Computed values

alpha-SnO (P4/nmm), N–F defect pair (N_{O}–F_{O}), charge 0, atom: Sn with 1 N at 2.16 Å, 2 O at 2.17 to 2.29 Å and 1 F at 2.44 Å, 2.2 Å from the defect / r2SCAN ΔSCF (remark: such values missed their lab check, which had only other elements) / binding-energy shift of the Sn 3d photoemission peak from its position in the defect-free material: -0.17 eV / Sn 3d initial-state CLS vs. defect-free bulk: -0.06 eV / final-state contribution to the Sn 3d core-level shift relative to the perfect crystal: -0.11 eV